DFT results

| crystal | system | method | remark | C–H bond length [angstrom] | C–N bond length [angstrom] | C–C bond length [angstrom] | vertical offset Δz from the highest non-H atom of the pre-adsorption surface [angstrom] |
|---|---|---|---|---|---|---|---|
| SiO₂ (amorphous, dried, strained and exposed Si, free OH: 1.4/nm²) | C atom (bonded to 2 H, N and C) of intact adsorbed (3-aminopropyl)triethoxysilane, coverage 0.69 per nm² | r²SCAN+rVV10 | one small patch, and a learned potential made the glass; the surface is metastable, as it has a lower form | 1.09 | 1.49 | 1.53 | 1.0 |